Computed values

| Formula | Space group | System | Theory | Remark | Result |
|---|---|---|---|---|---|
| amorphous In-Ga-Zn oxide (In:Ga:Zn = 10:1:1) | - | Ga atom (bonded to 4 O; 3.15 Å from the defect) at interstitial H (charge -1; as H on metal; nearest metals In at 1.9 Å, In at 2.3 Å, In at 2.9 Å, Ga at 3.1 Å and Ga at 3.4 Å) | r²SCAN | such values missed their lab check; a learned potential made the glass; usually not the lowest form at this charge | NQCC C_Q for Ga-71 -15.0 MHz; electric field gradient asymmetry parameter 0.70 |
| gaseous InCl(NH2)2 | - | name: diamidochloroindium | binary-encounter-Bethe (BEB) theory on Hartree-Fock orbitals with an ωB97M-V threshold | not checked against measurements | electron-impact total ionization cross section (TICS) at 10 eV 0.0393 Å²; electron-impact total ionization cross section (TICS) at 12 eV 0.369 Å²; electron-impact total ionization cross section (TICS) at 15 eV 1.80 Å²; electron-impact total ionization cross section (TICS) at 20 eV 4.36 Å²; electron-impact total ionization cross section (TICS) at 30 eV 7.86 Å²; electron-impact total ionization cross section (TICS) at 50 eV 11.1 Å² |
| CO adlayer on the Si/Ti-terminated C54-TiSi2(131) surface (a < b < c) | - | cell cross-section 1.11 nm^2 | harmonic free energies on rev-vdW-DF2 | not checked against measurements; rough, and ignores reactions | equilibrium coverage at 200 °C and 10 Pa CO 7.2 per nm²; equilibrium coverage at 300 °C and 10 Pa CO 0.9 per nm²; equilibrium coverage at 400 °C and 10 Pa CO 0.9 per nm² |
| p(2×2) asymmetric-dimer reconstruction of clean Si(100) | - | C atom (bonded to H, 2 C and Co; one of 4 alike) of intact adsorbed CoCp(CO)2, 0.85 nm⁻² coverage | PBEsol ΔSCF on r²SCAN+rVV10 geometries | its lab check passed, but had no case like this; partly dissociated, with a bond stretched by over 18%; less sure, as electrons probably drifted into a level that the hole pulls down | EB(C 1s) (adsorbate-free surface E_vac = 0, calibrated to one experimental line) 289.63 eV |
| gaseous BMe3(AsH3) | - | name: (arsine)trimethylboron | ωB97X-D3(BJ) | - | r(B-C) (center to ligand) 1.577 Å; B–As separation 3.367 Å; smallest ∠(As–B–C) 80 degrees; θ_max(As–B–C) 105 degrees; C-B-C bond angle (min.) 120 degrees; maximum C–B–C valence angle 121 degrees |
| tetragonal (P42/nmc) HfO2 with Al on 12.5% of the cation sites and compensating vacancies on 3.12% of the O sites, with the dopants filling adjacent cation planes in turn, normal to the polar phase's b axis | - | stress-free, Hf28Al4O62 cell | HSE | the same calculation in r2SCAN+rVV10 missed its lab check; the tetragonal cell is distorted, and is tetragonal only on average | mean static dielectric constant at fixed strain 28.0; lowest principal low-frequency permittivity at constant strain, electronic plus ionic 23.5; intermediate principal component of the static permittivity tensor (clamped) 29.2; largest principal static dielectric constant at fixed strain 31.5 |
| dissociative ionization of gaseous SiF4(NH3) by electron impact to give SiF4 + NH3⁺ + 2 e⁻ | - | - | r²SCAN-D4//ωB97X-D3(BJ) | not checked against measurements | 0 K thermochemical threshold energy 10.29 eV |
| the gas-phase reaction HfCp2(OMe)2 → HfCp2(OMe) + OMe | - | - | r²SCAN-D4//PBE0-D3(BJ) | not checked against measurements | bond dissociation enthalpy, ΔH_298 394.7 kJ mol⁻¹ |
| Au | Fm-3m, no. 225 | substitutional Rh on the Au site at the (111) intrinsic stacking fault | r²SCAN | not checked against measurements | segregation energy at the site closest to the fault plane (negative = bound) 0.100 eV; ΔE_seg (most favorable site near the fault, negative = segregation favored) 0.009 eV |
| gas-phase reaction CH3CH(CH3)NCCHNC(CH3)CH3 → CH3C(CH3)NCH + CH3CH(CH3)NC | - | - | optB88-vdW//PBE0-D3(BJ) | not checked against measurements | reaction enthalpy at 298 K 181.8 kJ mol⁻¹ |
| rhombohedral LaAlO3 | R-3c | Ge on Al's site, charge +1, atom: O with 1 Ge at 1.89 Å, 1 Al at 1.94 Å and 4 La at 2.55 to 2.90 Å, 1.9 Å from the defect | r²SCAN ΔSCF | such values missed their lab check | change in oxygen 1s binding energy from its perfect-crystal value 0.52 eV; initial-state contribution to the O 1s core-level shift relative to the perfect crystal 0.64 eV; core-hole screening component of the oxygen 1s XPS chemical shift vs. the defect-free crystal -0.12 eV |
| gas-phase TaF5(NH3) fragmenting into TaF4(NH3) and atomic fluorine | - | - | B2GP-PLYP-D3(BJ)//ωB97X-D3(BJ) | not checked against measurements | bond cleavage energy at 0 K 6.37 eV |
| clean Ru(0001) | - | reaction HfI4 → HfI3* + I* at a full inhibitor layer of butanal (bound by butanal → C4H7O* + ½ H2; 3.8 per nm²), simulation cell cross-section 1.57 nm² | rev-vdW-DF2//r²SCAN+rVV10 | not checked against measurements; the inhibitors move aside, over an unknown barrier | energy change of reaction from isolated reactants to adsorbed products -2.19 eV |
| hexagonal La2O3 | P-3m1 | Er on La's site | HSE | a charge may not be stable; a further charge may be stable | lower end of the stable charge-state range -1 e |
| wurtzite AlN with 16.7% B on the cation sublattice | - | Al40B8N48 SQS (one configuration), (0001) film strained biaxially by -2%, homogeneous +P to -P or reverse switching through the layered hexagonal structure | LDA | - | switched charge density along c divided by two (Ps) 154.6 μC/cm2 |
| the third transition state in the aqueous cleavage of the Al-N bond of Al(OH)2(H2O)-NHAl(OH)2(H2O) (a cluster model of AlN) by H2O2 (keeping its O-O bond) | - | 3 further explicit waters, etchant at 1 mol/L, a path on which the metal first binds the new group; at this point: Al-N breaks and H transfer | ωB97M-V/SMD//B3LYP-D4 | - | Wiberg bond index of the Al–N bond to the leaving group 0.10; IAO partial charge of the central Al 1.51 e; q_IAO(leaving N) -1.08 e |